DFT results

We ran DFT-PBEsol on hexagonal Ca3Pd2In3Ge [P-62m, no. 189] and found that its elastic constant C44 is 35.80 GPa, its Poisson's ratio (Hill average) is 0.285, its longitudinal speed of sound in a polycrystal is 4.087 km/s, its transverse speed of sound in a polycrystal is 2.240 km/s and its elastic Debye temperature is 263.5 K. When hexagonal Lu6IrTe2 [P-62m, no. 189] is calculated with optPBE-vdW, the volume is 25.4 Å³/atom. When the neutral H interstitial (H(i)) in rhombohedral Ca3La2 [R-3m, no. 166] (35-atom cell) is calculated with DFT (LDA), the density of states within about 0.4 eV of the Fermi level is 1.305 states/eV per atom. We ran DFT (r2SCAN) on monoclinic Pd3PtSi4 [Pm, no. 6] and found that its mean distance from Pt to its 10 nearest neighbours is 2.666 Å and its mean distance from Pd to its 10 nearest neighbours is 2.668 Å. We ran PBEsol+DMFT on a free-standing 2D crystal of orthorhombic palladium tetrafluoride [Cmce, no. 64] (1 layer) and found that its largest lasting moment of a d shell in the paramagnet is 0.042 μB and its largest instantaneous moment of a d shell is 1.029 μB. We ran DFT (r2SCAN) on the (100) facet of orthorhombic barium zinc oxysulfide [Pca2_1, no. 29] (12.5 Å film) and found that its electron affinity is 1.97 eV. We ran DFT (r2SCAN) on monoclinic Fr6Ga8Sn [Cm, no. 8] (far pair) and found that its lattice constant a is 9.204 Å, its lattice constant b is 16.81 Å, its lattice constant c is 14.41 Å and its shortest distance between the two Sn atoms is 4.821 Å. We ran HISS on tetragonal Cr5MnSi2 [P-4m2, no. 115] and found that its density of states within about 0.4 eV of the Fermi level is 0.430 states/eV per atom. We ran hybrid DFT (HSE06) on the (100) facet of tetragonal Ti2NbCN2 [I4mm, no. 107] (4.6 Å film) and found that its work function is 3.38 eV. We ran DFT-PBEsol on monoclinic Fe3Co2Pt3Ni4 [Pm, no. 6] and found that its lattice constant a is 5.162 Å, its lattice constant b is 3.600 Å and its lattice constant c is 8.141 Å. When a neutral vacancy on the W sublattice (v(W)) (site 2 of 2) in trigonal VW2TaS8 [P3m1, no. 156] (36-atom cell, from the pure elements) is calculated with rVV10, the defect formation energy is 5.01 eV. We ran DFT (r2SCAN) on the (100) surface of LaIrGeN [P4/nmm] (12.1 Å film) and found that its work function is 3.18 eV. We ran rVV10 on Zr-site Nb (Nb(Zr)) (site 1 of 2) in trigonal HfZrSe2Te2 [P3m1, no. 156] (1 in 6) and found that its substitution energy is 1.87 eV. We ran DFT-PBEsol on a neutral vacancy on the Al sublattice (V(Al)) (next to 2 As and 2 P) in monoclinic Ga2Al2P3As [Pm, no. 6] (32-atom cell, from the pure elements) and found that its defect formation energy is 4.10 eV. When Ag-site Ni (Ni(Ag)) in rhombohedral silver indium diselenide [R-3m, no. 166] (1 in 7) is calculated with r2SCAN+rVV10, the substitution energy is 0.29 eV. We ran rev-vdW-DF2 on a free-standing 2D crystal of rhombohedral SnPS3 [R-3, no. 148] (3 layers) and found that its electron affinity is 4.31 eV.